monoclinic Mg₄CdZnSe₆ [P2/m], neutral interstitial Cu atom, 48 atoms/cell | DFT (r2SCAN) | maximum change in position of a host atom: 0.505 angstrom
tetragonal Nb₂MoRu₄Ag [P4/mmm], neutral antisite Ru on the Ag sublattice, 32 atoms/cell | DFT (r2SCAN) | maximum change in position of a host atom: 0.225 angstrom
rhombohedral Ag₃Ga₂Al₆ [R3̄m], neutral native Ga interstitial, 44 atoms/cell | DFT (r2SCAN) | maximum change in position of a host atom: 0.536 angstrom
cubic WPd₁₂ [Im3̄], neutral interstitial C atom, 26 atoms/cell | DFT (r2SCAN) | maximum change in position of a host atom: 0.069 angstrom
Fischer's salt (K₃CoN₆O₁₂), neutral interstitial H atom, 44 atoms/cell | DFT (r2SCAN) | maximum change in position of a host atom: 0.485 angstrom
ScHf3Al8 [P3m1], neutral N interstitial, 36-atom cell | DFT (r2SCAN) | maximum change in position of a host atom: 0.226 angstrom
tetragonal Ba₃In₂O₄S₂ [I4/mmm], neutral vacancy on the O sublattice, 33 atoms/cell | DFT (r2SCAN) | maximum change in position of a host atom: 0.700 angstrom
tetragonal CaY₂SnN [P4/mmm], neutral native N interstitial, 30 atoms/cell | DFT (r2SCAN) | maximum change in position of a host atom: 0.211 angstrom
orthorhombic Ra₂CdBi₂ [Ibam], neutral native Cd interstitial, 30 atoms/cell | DFT (r2SCAN) | maximum change in position of a host atom: 0.231 angstrom
orthorhombic ordered CsCl₀.₂₅I₀.₇₅ [Cmmm], neutral native I interstitial, 32 atoms/cell | DFT (r2SCAN) (remark: doubtful: the cell, or its vacuum, may be too small for this result) | maximum change in position of a host atom: 3.688 angstrom
hexagonal KLuO₂ [P6₃/mmc], neutral native K interstitial, 32 atoms/cell | DFT-PBEsol | maximum change in position of a host atom: 0.449 angstrom
rhombohedral barium hexafluoroplumbate [R3̄m], neutral interstitial H atom, 24 atoms/cell | hybrid DFT (HSE06) | maximum change in position of a host atom: 0.570 angstrom
trigonal ZrTi₄NbN₆ [P3m1], neutral vacancy on the N sublattice (site 4 of 6), 48 atoms/cell | DFT (r2SCAN) (remark: doubtful: the cells may differ in a second way, such as a distortion that only some of them made, so their differences needn't come from the stated change) | maximum change in position of a host atom: 0.128 angstrom
Mg2Zr2Ti [I4/mmm], neutral Zr interstitial, 65-atom cell | DFT (r2SCAN) (remark: doubtful: the result may have an error that comes from the set-up or the analysis) | maximum change in position of a host atom: 2.061 angstrom
Hf3ZrN2 [C2/m], neutral H interstitial, 36-atom cell | DFT (r2SCAN) | maximum change in position of a host atom: 0.041 angstrom
tetragonal MnNiCu₂ [P4/mmm], neutral interstitial H atom, 32 atoms/cell | DFT-PBEsol | maximum change in position of a host atom: 0.067 angstrom